Simulation summary

Q: What does r²SCAN give for cubic TiGa₇ (space group Fm3̄m, no. 225) (lattice parameters set to TiAl₇ values)?
A: The bulk modulus is 98 GPa.

Task: estimate the EAM (force field) result for orthorhombic PtAu₄Cu₃ (space group Pmmm, no. 47).
Answer: bulk modulus 152 GPa

Task: estimate the MACE-MPA-0 (machine-learned potential) result for Ti2Ru4Ni2B (space group I4/mmm).
Answer: bulk modulus 220 GPa

Q: What does GGA-PBEsol give for Sr2SnO2S2 (space group C2/m)?
A: The bulk modulus is 65 GPa.

Q: What does MACE-MPA-0 (machine-learned potential) give for tetragonal Ti₂Fe₂Ir₂AlGa (space group P4̄m2, no. 115)?
A: The bulk modulus is 200 GPa.

Task: estimate the PET-OMat-S (machine-learned potential) result for tetragonal Co₁₅AgSn₄ (space group P4/mmm, no. 123).
Answer: bulk modulus 144 GPa

Q: What does PET-OMat-S (machine-learned potential) give for orthorhombic FeCo₅Ga₆ (space group Immm, no. 71)?
A: The bulk modulus is 172 GPa.

Q: What does GGA-PBEsol give for InCoSb (space group F-43m)?
A: The bulk modulus is 107 GPa.